| Crystal | Space group | Functional | Remark | Highest-frequency Γ mode without LO–TO splitting [cm-1] |
|---|---|---|---|---|
| YV₂Ga₂ | I4/mmm, tetragonal | HSE06 | without LO-TO splitting | 271 |